| Crystal | Space group | Method | Formation energy [eV per atom] |
|---|---|---|---|
| tetragonal BaCdSbF | P4/nmm | r²SCAN+rVV10 | -2.05 |